DFT results

Q: What does r2SCAN+rVV10 give for GeLaPt2 [Cmcm, No. 63] (remark: doubtful: it includes the strain energy of another functional's geometry)?
A: The ΔEf is -1.07 eV atom⁻¹.